Computed values

At the B1WC level, Hf₂S₂SeTe (space group No. 8) (Cm-type order, 50% pairs of dissimilar atoms) (remark: doubtful: it includes the strain energy of another functional's geometry) shows an energy relative to the Pm order with 60% unlike pairs of -11.43 meV/atom.